Calculated properties

* NaO3 (Imm2, orthorhombic), (010)-oriented surface, 10.8 Å film: DFT-HSE06 WF 5.76 eV
* In3SbTe2 (Immm, orthorhombic), (100)-oriented surface, 4.3 Å film: DFT-HSE06 (remark: doubtful) DOS near EF (about ±0.2 eV) 0.411 states/eV per atom
* NiPt3La3 (Imm2, orthorhombic), (100)-oriented surface, 10.1 Å film: HSE12s WF 3.34 eV
* Ga3PdPt2Mg3 (P-62m, hexagonal), (10-10)-oriented surface, 18.1 Å film: HSEsol WF 3.91 eV
* ZrSSe (P2/m, monoclinic), Vac_S^{0} defect, 24-atom cell: rVV10 (remark: doubtful: the moment doesn't fit the electron count, so bands are partly filled on this k-mesh) total spin moment ms of the cell 1.444 μ_B, largest local spin magnetic moment μ_spin 0.151 μ_B
* Sn6Ru4Y (I-42m, tetragonal), (001)-oriented surface, 4.9 Å film: PBEsol+DMFT maximum long-time d-shell magnetic moment in the paramagnetic phase 0.281 μ_B, largest instantaneous d-shell magnetic moment 1.528 μ_B, quasiparticle mass renormalization 1.218
* Cd2HgSSe2 (Cmc21), (010) surface, 11.0 Å film: r²SCAN+SOC (remark: doubtful: it includes the strain energy of another functional's geometry) surface energy per unit area 0.28 J m-2
* CoPt2Cu (I4/mmm), (100) surface, 3.8 Å film: DFT-PBEsol total magnetic moment per atom 0.70 μ_B/atom
* InZn3Hf2 (Fmmm, orthorhombic), Vac_Hf^{0} defect (next to 2 Hf, 4 In and 8 Zn), 36-atom cell, from the pure elements: PET-OMAD-S (machine-learned potential) ΔEf 1.61 eV
* TiSn2O4 (P42/mbc, tetragonal): DFT-HSE06 (remark: doubtful: it includes the strain energy of another functional's geometry) enthalpy of formation -2.11 eV/atom
* Ba6SiGeO2 (I-42m, tetragonal): DFT-r2SCAN volume 30.8 A^3/atom
* CdBr2 (P63mc), sheet, 1 layer: mTASK electron effective mass m* 0.57 m₀